According to MACE-MPA-0 (machine-learned potential), Sc2NbZn in P4/mmm has a B_0 of 84 GPa. At the SevenNet-l3i5+D3(BJ) (machine-learned potential) level, CaSb2S4 in R-3m shows a B_0 of 47 GPa. According to MACE-MPA-0+D3(BJ) (machine-learned potential), LiTiNO in Pmmn has a B_0 of 148 GPa. According to DFT (LDA), TaW2Ru in F-43m has a B_0 of 308 GPa. According to DFT (PBEsol), CoNi3Cu2 in P2/m has a B_0 of 209 GPa. According to DFT (PBEsol), NbV3C4 in Pmmm has a B_0 of 320 GPa. According to MACE-MPA-0 (machine-learned potential), CuPbSb in P2_13 has a B_0 of 52 GPa. According to PET-MAD-S 1.6 (machine-learned potential), La4Rh4PbSi3 in I4mm has a B_0 of 53 GPa. According to PET-OMAD-S (machine-learned potential), BaMgCu2V2O8 in P-3 has a B_0 of 108 GPa. According to PET-OMAD-S (machine-learned potential), Ga5P4As in I-4m2 has a B_0 of 75 GPa. At the DFT (PBEsol) level, Ti4Pt4SiGe3 in P-43m shows a B_0 of 171 GPa. At the EAM (force field) level, Ni2AgAu in P2/m shows a B_0 of 141 GPa. According to DFT (PBEsol), Ti3Ir2In3 in P-62m has a B_0 of 153 GPa. At the PET-OMAD-S (machine-learned potential) level, Ru2CuAl6 in P-3m1 shows a B_0 of 108 GPa. At the DFT (PBEsol) level, ScNbP2 in R3m shows a B_0 of 144 GPa. At the DFT (PBEsol) level, FrAu2CuSe2 in C2/m shows a B_0 of 15 GPa. At the DFT (PBEsol) level, BaCaPdGa in R3m shows a B_0 of 22 GPa. According to DFT (PBEsol), Ca2Cu3Sn in R-3m has a B_0 of 70 GPa. According to hybrid DFT (HSE06), Ta2MoAu in Fm-3m has a B_0 of 229 GPa. At the MACE-MPA-0 (machine-learned potential) level, SnPbHgO2Cl2 in Cm shows a B_0 of 23 GPa. At the Stillinger-Weber (force field) level, Cd6ZnSe3Te4 in R3m shows a B_0 of 49 GPa. According to HISS, NbCu in P4/mmm has a B_0 of 169 GPa. According to PET-MAD-S 1.6 (machine-learned potential), Fr2CaTe2 in Ibam has a B_0 of 13 GPa. At the DFT (PBEsol) level, NbMoPt6Zn4 in I4/mmm shows a B_0 of 220 GPa.